Computed values

[SCAN] VNbN2 [P-6m2]: DOS within ~0.4 eV of EF = 0.144 states/eV per atom
[SevenNet-l3i5 (machine-learned potential)] orthorhombic Mo1 Nb1 W1 [Fmm2]: formation energy = -0.09 eV/atom
[PET-MAD-S 1.6 (machine-learned potential)] orthorhombic Hf1 Mo1 Si4 Ti1 W1 [Pmm2], 1:1 superlattice: G_VRH = 67.03 GPa, Young's modulus (Voigt–Reuss–Hill average) = 175.4 GPa, maximum phonon frequency at Γ (simulation cell) = 405.6 1/cm, Poisson's ratio (Voigt–Reuss–Hill average) = 0.308, longitudinal sound velocity vl (polycrystalline) = 5.395 km/s, S-wave velocity of the polycrystalline material = 2.839 km/s
[WC] orthorhombic Ge1 Ni2 Si1 [Pmc21]: volume per atom = 12.6 Å3/atom
[LDA] Cd1 F2, 2D sheet, two stacked monolayers, same orientation, fluorine above deeper-lying fluorine: E_vac − E_VBM = 9.13 eV
[HSE06+D3(BJ)] Bi2S3, sheet, two layers, parallel, S over Bi: calculated smallest direct gap = 1.422 eV
[MACE-MPA-0 (machine-learned potential)] monoclinic Li1 Na1 Sb2 Se4 [P21/m], 2:2 superlattice: volume per atom = 25.7 Å3/atom
[PET-OMat-S+D3(BJ) (machine-learned potential)] hexagonal Mo1 Se4 W1 [P-6m2]: volume per atom = 19.9 Å3/atom
[rigid-ion Morse (force field)] orthorhombic Ba1 O6 Sr1 Zr2 [Pmma], 2:2 superlattice: volume per atom = 14.6 Å3/atom
[PBE+D3(BJ)] monoclinic S2 Se2 Sn1 Zr1 [Pm], 1:1 superlattice: average bond length from S to its 3 closest atoms = 2.595 angstrom, average bond length from Se to its 3 closest atoms = 2.715 angstrom
[PET-MAD-S 1.6 (machine-learned potential)] tetragonal Ag1 Au1 Cu1 In1 [P4/mmm], 1:1 superlattice: volume per atom = 16.9 Å3/atom
[PBE+D3(BJ)] Pt1 Se1 Te1, 2D sheet, double layer, interlayer rotation 180°, Te–Te eclipsed across the interface: a-axis length = 3.859 angstrom, average distance from each atom to its closest neighbor = 2.598 angstrom, z_max − z_min of the atomic positions = 8.055 angstrom, centre-to-centre interlayer spacing = 5.334 angstrom